According to r2SCAN, H diffusion along the coincidence interface of Ru(0001) with N-terminated WC-type TaN(0001) (lattices matched 16:13 by surface cells, in-plane rotation 13.9°, TaN lattice strained to fit by 2.2% and 2.2%) (remark: this method missed its lab check; an idealized interface) has a ΔE_seg (reference: most stable solute site in bulk Ru, negative = segregation favored) of 0.03 eV.
At the PBEsol level, Cu diffusion along the Σ7 (21-30)[0001] symmetric tilt grain boundary in hcp Ru (remark: the same calculation in r2SCAN missed its lab check) shows a ΔE_seg (reference: most stable solute site in bulk Ru, negative = segregation favored) of -0.76 eV.
At the PBEsol level, Ag diffusion along the coincidence interface of Ru(0001) with Ti-terminated TiN(111) (matched at 16:13 surface cells, rotated by 13.9°, TiN strained by 0.3% and 0.3%) (remark: the same calculation in r2SCAN missed its lab check; an idealized interface) shows a ΔE_seg (reference: most stable solute site in bulk Ru, negative = segregation favored) of -0.79 eV.